DFT results

1. HMe-amd adsorbed on Al/Sc-terminated Al3Sc(111), HMe-amd: N,N'-dimethylacetamidine: detailed balance with unit sticking on optB88-vdW//rev-vdW-DF2 (remark: the same calculation in rev-vdW-DF2 missed its lab check on binding energies) log10(k_des/s⁻¹) at 200 °C 0.9, log10(k_des/s⁻¹) at 300 °C 4.2, log10(k_des/s⁻¹) at 400 °C 6.4
2. amorphous-phase ZrSiO₄, reaction Zr-O + H2O → Zr-OH + H-O of one molecule with one Zr-O bond, molecular precursor state for attack at Zr bonded to 5 O, leaving O bonded to 3 Zr at 98° and 149° to the target bond, a single 2.09 Å bond selected for low TS energy: r2SCAN+rVV10 (remark: a learned potential made the glass; other bonds change too) distance of the departing oxygen atom from the attacked zirconium atom 2.14 Å, Zr–O distance (attacked atom to the molecule's O) 2.54 Å, distance between the O of the molecule and the transferred H 0.98 Å, distance d(O–H) between the leaving and transferred atoms 2.47 Å
3. monoclinic HfO₂(001) film with Ti₃AlC(001) top and bottom electrodes, C atom (bonded to 6 Ti at 2.04 to 2.16 Å; 4.0 Å from the defect's centre; 2.0 Å into the electrode from the electrode's outer plane) at a C vacancy (2.0 Å into the electrode from the electrode's outer plane) in a stack: r2SCAN ΔSCF (remark: atoms' shifts narrowly missed their lab check; one small model of the interface; the stack's own moments are left out) C 1s binding energy shift with respect to the same atom without the defect 0.04 eV
4. delta-Ni₅Ga₃, crystal structure from r2SCAN, cell edges c, a, b in order of increasing length: DFT-HSE06 ballistic conductance per unit area across the (001) plane 0.550 ×10¹⁵ S/m², ballistic conductance per unit area across the (100) plane 0.667 ×10¹⁵ S/m², ballistic conductance per unit area across the (010) plane 0.485 ×10¹⁵ S/m², ballistic conductance per unit area across the (110) plane 0.586 ×10¹⁵ S/m², ballistic conductance per unit area across the (101) plane 0.578 ×10¹⁵ S/m², ballistic conductance per unit area across the (011) plane 0.557 ×10¹⁵ S/m²
5. H interstitial in amorphous In-Ga-Zn-O (In:Ga:Zn = 2:1:1): HSE06 + transition-state theory with r2SCAN prefactors (remark: a learned potential made the glass; the activation energy is too high, to judge by measurements) standard deviation over samples of Ea for defect diffusion, charge state +1, T from 100 to 400 °C 0.23 eV
6. dissociative attachment of a free electron to CCl₃O (gas phase, products COCl₂⁻ and Cl), parent molecule: trichloromethoxy radical: CCSD(T)//ωB97X-D3(BJ) (remark: not checked against measurements) thermodynamic energy threshold E_thr at 0 K -1.93 eV
7. gas-phase reaction WCl5 + Si(NH2)4 → W(NHSi(NH2)3)Cl4 + HCl, second reactant: a molecular model of an amino group; surface modeled: silicon nitride: PBE0-D3(BJ)//ωB97X-D3(BJ) (ωB97X-V for some structures) (remark: not checked against measurements; another of the model's groups binds in the highest saddle, which may lie too low; a far lower saddle may exist; strong spin-orbit coupling is left out) transition-state enthalpy at 298 K (relative to the separated reactants, doublet path, step 1 of 2) -24.1 kJ/mol
8. otherwise hydrogen-terminated Ge(110) surface, reaction SnH4(g) → SnH3* + H* (dissociative adsorption) at two bonded surface atoms (bare Ge and bare Ge), lateral cell area of 1.36 nm²: r2SCAN+rVV10 transition-state interatomic distance of the Sn–Ge bond made in the reaction 3.11 Å, transition-state interatomic distance of the H–Ge bond made in the reaction 1.66 Å, R(Sn-H) in the transition-state geometry, bond broken 2.02 Å, lower bound on the size of the imaginary frequency along the reaction coordinate at the TS 126 1/cm
9. added Cu atom in a-SiN:H (H content 20 at.%), q = +1, ensemble mean over amorphous models, lowest-energy site in each: DFT-r2SCAN (remark: this method missed its lab check; the glass is a bond-switching model; the guest binds to a flaw of the glass in some cells) NN distance around Cu 1.88 Å
10. methylated amorphous SiO2 (a model of SiOCH), with 2.8 Si-CH3 and 1.4 OH per nm², reaction O-H* + Hf(OiPr)4 → O-Hf(OiPr)3* + iPrOH (Hf(OiPr)4 = tetraisopropoxohafnium), 1.45 nm² cell, gas at 10 Pa: transition-state theory on optB88-vdW//r2SCAN+rVV10 (remark: not checked against measurements; one patch of a glass that a learned potential made; the slab may have a lower form) activation energy from the local Arrhenius slope for gaseous product desorption at 250 °C 0.98 eV, log10 k_des (k_des in s⁻¹) for the gaseous product at 250 °C 8.2
11. the reaction Mo(NH)F* → MoNF* + H* on Mo/N-terminated β-Mo2N(001): harmonic transition-state theory on rev-vdW-DF2 (remark: this method missed its lab check on barriers) lg(k_fwd/s⁻¹) at 200 °C 1.9, lg(k_fwd/s⁻¹) at 300 °C 3.9, lg(k_fwd/s⁻¹) at 400 °C 5.3, 300 °C reverse rate constant per site at unit coverages, log10(k/s⁻¹) 3.5
12. B1-phase AlN with B occupying 8.33% and Lu occupying 8.33% of cation sites, zero pressure, one Al₄₀B₄Lu₄N₄₈ SQS: DFT-r2SCAN (remark: not checked against measurements) a 4.134 Å
13. supported Al_6 cluster on bare m-HfO₂(-111), minimum-energy configuration found, non-reacted with the surface: rev-vdW-DF2 (remark: the same calculation in r2SCAN+rVV10 missed its lab check; rests on an intact structure that is metastable against reacting with the surface) binding energy per atom relative to isolated adatoms (positive = bound) 0.59 eV, dissociation energy for loss of one atom as an isolated adatom 1.05 eV
14. HiPr-amd adsorbed on Co/Si-terminated CoSi(100), HiPr-amd: N,N'-diisopropylacetamidine: rev-vdW-DF2 nearest surface Co distance from adsorbate C 2.03 Å, nearest surface Si distance from adsorbate N 1.75 Å, nearest surface Co distance from adsorbate N 2.02 Å, longest carbon-carbon bond length in the adsorbate 1.53 Å, d_max(C-N) within the adsorbate 1.49 Å
15. gas-phase dissociative ionization e⁻ + Ge(OH)(Me-amd) → Ge(OH) + Me-amd⁺ (rearranged) + 2 e⁻, Me-amd: N,N'-dimethylacetamidinato: B2GP-PLYP-D3(BJ)//ωB97X-D3(BJ) (remark: not checked against measurements) thermodynamic energy threshold E_thr at 0 K 11.92 eV
16. Rh1 Si1 (Pnma), O trapped at a vacancy of Si: RPBE on rescaled r2SCAN geometries (remark: not checked against measurements) log₁₀ cv for 50% O trapping at 100 °C (cv in vacancies per host atom) -23.2, log₁₀ cv for 50% O trapping at 400 °C (cv in vacancies per host atom) -13.1, log₁₀ cv for 50% O trapping at 800 °C (cv in vacancies per host atom) -8.4
17. gaseous SnCl2(C2H4), name: dichloro(ethylene)tin: ωB97M-V//ωB97X-D3(BJ) contribution of chlorine 3p atomic orbitals to the molecular orbital that loses an electron on vertical ionization 40 %, contribution of tin 5s atomic orbitals to the molecular orbital that loses an electron on vertical ionization 31 %, contribution of tin 5p atomic orbitals to the molecular orbital that loses an electron on vertical ionization 19 %, contribution of carbon 2p atomic orbitals to the molecular orbital that loses an electron on vertical ionization 7 %, RMS radius of the orbital vacated by vertical ionization 2.2 Å
18. antiperovskite La₃InN (Pm-3m), r2SCAN-optimized geometry: r2SCAN + Boltzmann transport with a constant mean free path (remark: this method missed its lab check; without dispersion, so weakly bound layers or chains may lie too far apart) effective carrier density derived from the magnitude of the averaged Hall coefficient at 295 K 2.32 ×10²² cm⁻³, carrier Hall mobility normalised to a mean free path of 1 nm at 295 K 1.09 cm²/Vs
19. vacancy of S beside a vacancy of S in the same plane in free-standing monolayer MoSSe (Janus 2H): DFT-HSE06 (remark: a charge is only barely stable) preferred charge state when the Fermi level lies at the middle of the band gap 0.00 e, highest accessible stable charge state q 1 e, stable charge state, min. -1 e
20. N1 V1 (P-6m2), interstitial copper (Cuᵢ) diffusion: RPBE on r2SCAN geometries (remark: not checked against measurements) 3D migration barrier 2.84 eV, solution energy at the highest saddle point, relative to bulk Cu 11.27 eV
21. clean TiN(100) vs. amorphous Si₃N₄ (4.3 NH₂/nm², 4.3 NH/nm²), initial uptake of RuO4 after the inhibitor butanethiol (100 Pa; a full layer wherever it stays), precursor gas at 10 Pa: transition-state theory on r2SCAN+rVV10 (no better than guessing on published processes) (remark: this method missed its lab check on sticking probabilities; first steps on ideal surfaces, not a film's selectivity; one patch of a glass that a learned potential made; the limits are for a further step that takes 1 s or no time; the slab has a lower form; this approach missed its lab check on selectivity; uptake on TiN(100) is rough) log₁₀ of uptake rate on TiN(100) over Si₃N₄ (lower limit, 150 °C) -4.1, log₁₀ of uptake rate on TiN(100) over Si₃N₄ (lower limit, 250 °C) -3.1, log₁₀ of uptake rate on TiN(100) over Si₃N₄ (lower limit, 350 °C) -2.5, upper bound on log10(r_TiN(100)/r_Si₃N₄) at 150 °C -1.1, upper bound on log10(r_TiN(100)/r_Si₃N₄) at 250 °C -0.8, upper bound on log10(r_TiN(100)/r_Si₃N₄) at 350 °C -0.5
22. gas-phase ion-pair formation e⁻ + SiCl2(NMe2)2 → SiCl2(NMe2)⁺ + NMe2⁻ + e⁻: ωB97M-V//ωB97X-D3(BJ) (remark: not checked against measurements) thermodynamic energy threshold E_thr at 0 K 10.33 eV
23. the gas-phase dissociative electron attachment e⁻ + Nb(NtBu)(OH) → Nb(OH) + NtBu⁻: PBE0-D3(BJ)//ωB97X-D3(BJ) (remark: not checked against measurements; a ground state's spin is unsure) thermodynamic energy threshold E_thr at 0 K 4.94 eV
24. an O vacancy with added N near the interface of amorphous HfO2 on amorphous In2O3, 1.0 Å into the amorphous HfO2 from interface 1: HISS (remark: one site in one model; a metastable level in HSE06; includes a wider rearrangement of the stack; the same calculation in HSE06 missed its lab check) (+4/+3) charge transition level above the VBM of amorphous In₂O₃ 1.85 eV, (+3/+2) charge transition level above the VBM of amorphous In₂O₃ 2.06 eV